Crystal; System; Theory; Remark; Result
sapphire (Al2O3); Al-site Sb, lowest-energy configuration for each charge state; DFT (r2SCAN); "the supercell may bias an open shell's anisotropy; not checked against measurements"; "slope of the formation energy with tensile biaxial strain in the (001) plane (charge -1, Fermi level at the valence band top) -657 meV/%; slope of the formation energy with tensile strain under uniaxial stress along [100] (charge -1, Fermi level at the valence band top) -232 meV/%"
initially bare amorphous HfO2, after adsorbing 10.0 HBr per nm²; 1.20 nm² cell; r²SCAN+rVV10; "a rebuilt layer, which a real surface needn't reach; one patch of a glass that a learned potential made"; "mean Bader charge before the modification (surface Hf bonded to 1 Br of the added atoms) 2.66 e; mean Bader charge after the modification (surface Hf bonded to 1 Br of the added atoms) 2.69 e; mean length of the intact back bonds to O before the modification (surface Hf bonded to 1 Br of the added atoms) 2.109 Å; mean length of the intact back bonds to O after the modification (surface Hf bonded to 1 Br of the added atoms) 2.125 Å"
Mo surface vacancy on bcc Mo(321); larger supercell (144 sites), unreconstructed surface; RPBE; not checked against measurements; formation energy (against the bulk) 0.42 eV
single Si atom adsorbed on a suspended 2H-WS2 monolayer; -; rev-vdW-DF2; such values missed their lab check; "transition level above valence band (+2/+1) -0.10 eV; transition level below conduction band (+2/+1) 1.96 eV; transition level relative to the vacuum level (+2/+1) -6.03 eV; transition level above valence band (+1/0) 0.71 eV; transition level below conduction band (+1/0) 1.15 eV; transition level relative to the vacuum level (+1/0) -5.22 eV"
the reaction Ir(EtCp)(chd)* → Ir(EtCp)* + chd* on Ir(111); chd: 1,3-cyclohexadiene; RPBE//rev-vdW-DF2; "the path may rise further; only an estimate, as no saddle converged"; energy of the transition state relative to the gas-phase reactant 1.44 eV
reaction dmbd* → CH3C(CH)C(CH2)CH3* + H* on Ru(0001); dmbd: 2,3-dimethylbutadiene; harmonic transition-state theory on optB88-vdW//rev-vdW-DF2; the same calculation in rev-vdW-DF2 missed its lab check on barriers; "log10 of the forward rate constant in s⁻¹ (200 °C) 11.4; log10 of the forward rate constant in s⁻¹ (300 °C) 11.7; log10 of the forward rate constant in s⁻¹ (400 °C) 11.9; log10 of the backward rate constant in s⁻¹ (300 °C, per site at unit coverages) 7.4; log10 of the reaction probability per collision from the gas (300 °C) 0.0"
amorphous In-Ga-Zn oxide (In:Ga:Zn = 2:1:2); "O atom (bonded to 3 In; 2.78 Å from the defect) at interstitial H (charge -1; as a hydroxyl; nearest metals Zn at 2.4 Å, Ga at 2.5 Å, Ga at 2.6 Å, In at 2.8 Å and Ga at 2.8 Å)"; LAK on r²SCAN geometries; "such values missed their lab check; a learned potential made the glass; the structure isn't a minimum in HSE06; it may ionize in a larger cell; metals trap two of the electrons, and in HSE06 such forms are almost never as stable as charge +1; includes a lasting rearrangement of the glass"; quadrupole coupling C_Q of ¹⁷O 4.91 MHz
gas-phase dissociative electron attachment e⁻ + Ni(OMe)2 → Ni(OMe)⁻ + OCH3; -; B2GP-PLYP-D3(BJ)//ωB97X-D3(BJ); "not checked against measurements; a ground state's spin is unsure"; thermochemical threshold energy at 0 K 2.63 eV